DFT results

SnNi₂Cd₃O₇ (space group R3̄m), start: HSE06 / DFT (HSE06) / band gap of the HSE06 run from which G0W0 starts: 1.69 eV
SnAuF₃ (space group P3) / r2SCAN+rVV10 / density: 7.48 g/cm³ / energy above competing phases: 164 meV/atom / cohesive energy: 3.94 eV/atom / states at Fermi level: 0.06 per eV per atom
CrSi₃ (space group P2/c) / r2SCAN / energy of formation: -0.10 eV per atom
Pd₅CoGe₂Si (space group Amm2) / r2SCAN / bulk modulus: 166 GPa